## trigonal Sr-Mg-Bi compound SrMg₂Bi₂ in P-3m1, #164
DFT (LDA) results
cell volume per atom: 31 Å³/atom